First-principles data

PBEsol on rescaled r2SCAN geometries run on cubic CoSi (P2_13, #198), freestanding [110]-oriented nanowire, 1.35 nm in diameter,, Co42Si42 per period, 84 atoms in total finished: max. site magnetic moment = 1.12 μB, min. on-site moment μ_min (negative if antiparallel to μ_max) = -0.44 μB, summed site magnetic moments Σm_i per 84-atom cell = 6.19 μB
r²SCAN run on tetragonal Bi2O2Se (I4/mmm, #139), decohesion between adjacent (001) planes, anti-ThCr2Si2-type structure, cut between atomic planes 1.81 Å apart, with Se outermost on one side and Bi on the other finished: maximum local magnetic moment at a rigid opening of 2.6 Å = 0.36 μB, maximum local magnetic moment at a rigid opening of 3.6 Å = 0.42 μB
r²SCAN run on tetragonal TaAs (I4_1md, #109), freestanding [100]-oriented nanowire, 1.86 nm in diameter,, Ta27As27 per period, 54 atoms in total (remark: partly reconstructed from the ideal cut; magnetic here, unlike the bulk, perhaps spuriously) finished: max. site magnetic moment = 0.56 μB, min. on-site moment μ_min (negative if antiparallel to μ_max) = -0.32 μB, summed site magnetic moments Σm_i per 54-atom cell = 1.29 μB
PBEsol on rescaled r2SCAN geometries run on cubic HfN (Fm-3m, #225), isolated 1.75 nm thick (110) slab, thickness of 11 atomic planes finished: max. site magnetic moment = 0.24 μB, min. on-site moment μ_min (negative if antiparallel to μ_max) = 0.00 μB, summed site magnetic moments Σm_i per 22-atom cell = 0.52 μB
r²SCAN run on AlN (P63mc), cleavage through a sheet of Fe on Al sites in the (10-10) plane, wurtzite structure, 1.62 Fe per nm² or 1 per 4 primitive cells of the plane, neutral cell, cut between atomic planes 1.79 Å apart, with Al and N outermost on both sides finished: maximum local magnetic moment at a rigid opening of 0.25 Å = 3.90 μB, maximum local magnetic moment at a rigid opening of 0.45 Å = 3.90 μB, maximum local magnetic moment at a rigid opening of 0.65 Å = 3.89 μB, maximum local magnetic moment at a rigid opening of 0.9 Å = 3.87 μB, maximum local magnetic moment at a rigid opening of 1.4 Å = 3.84 μB, maximum local magnetic moment at a rigid opening of 2.2 Å = 3.80 μB
RPBE on rescaled r2SCAN geometries run on cubic Ag (Fm-3m, #225), isolated 1.19 nm thick (111) slab, 5 atomic planes, ordered array of 6.9 N adatoms per nm² on the upper surface (remark: functionals differ widely on its moments) finished: max. site magnetic moment = 0.11 μB, min. on-site moment μ_min (negative if antiparallel to μ_max) = 0.00 μB, summed site magnetic moments Σm_i per 11-atom cell = 0.15 μB
r²SCAN run on cubic TaN (Fm-3m, #225), freestanding [110]-oriented nanowire, 0.59 nm in diameter,, Ta4N4 per period, 8 atoms in total (remark: magnetic here, unlike the bulk, perhaps spuriously) finished: max. site magnetic moment = 0.30 μB, min. on-site moment μ_min (negative if antiparallel to μ_max) = -0.30 μB, summed site magnetic moments Σm_i per 8-atom cell = 0.00 μB
RPBE on rescaled r2SCAN geometries run on tetragonal Al3Zr (I4/mmm, #139), freestanding [100]-oriented nanowire, 0.47 nm in diameter,, D023, Al3Zr per 4-atom repeat (remark: functionals differ widely on its moments) finished: max. site magnetic moment = 0.25 μB, min. on-site moment μ_min (negative if antiparallel to μ_max) = 0.00 μB, summed site magnetic moments Σm_i per 4-atom cell = 0.36 μB
PBEsol on rescaled r2SCAN geometries run on hexagonal MoP (P-6m2, #187), isolated 1.13 nm thick (11-20) slab, 7 atomic planes, ordered array of 5.6 Cl adatoms per nm² on the upper surface (remark: functionals differ widely on its moments) finished: max. site magnetic moment = 0.06 μB, min. on-site moment μ_min (negative if antiparallel to μ_max) = 0.00 μB, summed site magnetic moments Σm_i per 15-atom cell = 0.09 μB
RPBE on rescaled r2SCAN geometries run on tetragonal NbAs (I4_1md, #109), isolated 2.95 nm thick (001) slab, 20 atomic planes, different top and bottom terminations (top: Nb), ordered array of 8.3 H adatoms per nm² on the upper surface (remark: functionals differ widely on its moments) finished: max. site magnetic moment = 0.00 μB
r²SCAN run on hexagonal Ru (P6_3/mmc, #194), brittle cleavage along a (0001) sheet of Al solutes occupying Ru lattice sites, 7.9 Al atoms/nm² (1 per 2 primitive surface cells), charge-neutral supercell, cleaved between atomic layers 2.13 Å apart (remark: r2SCAN probably overstates the clean faces' magnetism) finished: maximum local magnetic moment at a rigid opening of 0.45 Å = 0.37 μB, maximum local magnetic moment at a rigid opening of 0.54 Å = 0.41 μB, maximum local magnetic moment at a rigid opening of 0.65 Å = 0.44 μB, maximum local magnetic moment at a rigid opening of 0.9 Å = 0.48 μB, maximum local magnetic moment at a rigid opening of 1.4 Å = 0.49 μB, maximum local magnetic moment at a rigid opening of 2.2 Å = 0.51 μB
RPBE on rescaled r2SCAN geometries run on cubic Nb3Al (Pm-3n, #223), isolated 0.98 nm thick (100) slab, 7-layer slab, Al/Nb-terminated on both sides (remark: functionals differ widely on its moments) finished: max. site magnetic moment = 0.10 μB, min. on-site moment μ_min (negative if antiparallel to μ_max) = -0.01 μB, summed site magnetic moments Σm_i per 15-atom cell = 0.40 μB